Compound; Space group; Case; Functional; Remark; ²⁹Si a_iso [MHz]; Anisotropic ²⁹Si hyperfine constant b (A∥ = a + 2b) [MHz]
Si; -; complex of sulfur on a lattice site and an interstitial nickel atom, charge +1, spin 1/2, about C1 symmetry, nucleus: Si with 1 Ni at 2.28 Å and 3 Si at 2.31 to 2.34 Å, 2.28 Å from the atom with the most spin; PBEsol on HSE06 geometries; the isotropic part lacks core polarization; -14.1; -12.5
4H-SiC; P63mc; Cl on C's site next to P on Si's site, 4H polytype, charge -1, spin 1/2, on the hexagonal site of C and the quasi-cubic site of Si, about C1 symmetry, nucleus: Si with 4 C at 1.88 to 1.90 Å, 2.67 Å from the atom with the most spin; r²SCAN on HSE06 geometries; the isotropic part lacks core polarization; -0.56; -1.84